First-principles data

Compound, Functional, Relative energy (starting structure = 0) [eV]
"Si: silicon with 3 N and 1 Si added, in charge state +1, structure 88b0df", PBEsol, -0.47